DFT results

1. monoclinic In<sub>5</sub>Se (space group Cm), (010) facet, 5.8 Å slab: SOGGA calculated band gap 0.00 eV
2. monoclinic Mg<sub>4</sub>FePt<sub>5</sub>Pd<sub>4</sub> (space group C2/m), near pair: r²SCAN density of states N(E) averaged over approximately E<sub>F</sub> ± 0.4 eV 0.495 states/eV per atom, spin polarization near E<sub>F</sub> -21.44 %, total spin moment per cell 7.864 Bohr magnetons, maximum atom-resolved spin moment 3.411 Bohr magnetons, pair interaction energy (negative = attractive) 0.202 eV
3. Ni6Zn2N (space group P4/mmm): HISS density of states N(E) averaged over approximately E<sub>F</sub> ± 0.4 eV 0.371 states/eV per atom
4. tetragonal NbVAl<sub>6</sub> (space group P4/mmm), neutral aluminum-site vacancy (v<sub>Al</sub>) (next to 8 Al and 4 V), 32 atoms/cell: GGA-PBEsol density of states N(E) averaged over approximately E<sub>F</sub> ± 0.4 eV 0.397 states/eV per atom
5. Sn4AsSeS2 (space group P2/m), neutral As-on-Se antisite, 32-atom cell: HSE12 density of states N(E) averaged over approximately E<sub>F</sub> ± 0.4 eV 0.271 states/eV per atom
6. V4Al5 (space group I4/mmm), (001) surface, 5.3 Å film: LDA electron work function 4.45 eV
7. orthorhombic ZrNiSi (space group Pnma), neutral native nickel interstitial (Ni<sub>i</sub>), 24 atoms/cell: r2SCAN+rVV10 (remark: doubtful: the average over energy may be far from the value at the Fermi level itself, and can even change the other way) density of states N(E) averaged over approximately E<sub>F</sub> ± 0.4 eV 0.480 states/eV per atom
8. Cs2AuCuSe2 (space group C2/m), (010) surface, 8.1 Å film: HSE surface formation energy 0.27 J/m^2